Computed values

According to vdW-DF3-opt2, LiBa2Cu (space group P63/mmc) has a volumetric mass density of 3.89 g/cc, an E_hull (compound itself excluded from the hull) of 35 meV/atom and a N(EF) of 0.50 per eV per atom. At the r2SCAN level, ZnTaO3 (space group P-31m) shows a volumetric mass density of 6.28 g/cc, an E_hull (compound itself excluded from the hull) of 119 meV/atom and a cohesive energy per atom of 5.98 eV atom⁻¹. At the r2SCAN+rVV10 level, Mg2TaN3 (space group Cmc21) shows a volumetric mass density of 5.75 g/cc, an E_hull (compound itself excluded from the hull) of 81 meV/atom and a cohesive energy per atom of 5.69 eV atom⁻¹. According to r2SCAN+U, Gd2Mo4O15 (space group P-1) has a volumetric mass density of 4.88 g/cc and an E_hull (compound itself excluded from the hull) of 1 meV/atom. At the r2SCAN+rVV10 level, Lu3ZrO (space group Pm-3m) shows a volumetric mass density of 9.98 g/cc, an E_hull (compound itself excluded from the hull) of 126 meV/atom, a cohesive energy per atom of 5.70 eV atom⁻¹ and a N(EF) of 0.86 per eV per atom. According to r2SCAN+rVV10, defect chalcopyrite zinc aluminum selenide has a volumetric mass density of 4.35 g/cc, an E_hull (compound itself excluded from the hull) of -29 meV/atom and a cohesive energy per atom of 3.83 eV atom⁻¹. When it is measured, the density is 4.3 g/cm³. At the r2SCAN+rVV10 level, Mg3WO6 (space group R-3) shows a volumetric mass density of 5.44 g/cc, an E_hull (compound itself excluded from the hull) of 39 meV/atom and a cohesive energy per atom of 5.88 eV atom⁻¹. At the r2SCAN level, cobalt gallate (space group Fd-3m) shows a volumetric mass density of 6.01 g/cc, an E_hull (compound itself excluded from the hull) of -9 meV/atom and a cohesive energy per atom of 4.95 eV atom⁻¹. At the r2SCAN+rVV10 level, alpha-arsenic(II) sulfide shows a volumetric mass density of 3.55 g/cc, an E_hull (compound itself excluded from the hull) of -11 meV/atom and a cohesive energy per atom of 3.23 eV atom⁻¹. In the lab, it shows a density of 3.477 g/cm³ (realgar). At the r2SCAN level, La5AlTe4 (space group I4/m) shows a volumetric mass density of 5.96 g/cc, an E_hull (compound itself excluded from the hull) of 7 meV/atom, a cohesive energy per atom of 4.79 eV atom⁻¹ and a N(EF) of 0.45 per eV per atom. At the r2SCAN+rVV10 level, BaCaSn (space group Pnma) shows a volumetric mass density of 4.36 g/cc, an E_hull (compound itself excluded from the hull) of -58 meV/atom and a cohesive energy per atom of 3.46 eV atom⁻¹. According to r2SCAN+rVV10, perovskite LaPdO3 has a volumetric mass density of 7.56 g/cc, an E_hull (compound itself excluded from the hull) of 33 meV/atom, a cohesive energy per atom of 5.65 eV atom⁻¹ and a N(EF) of 0.33 per eV per atom.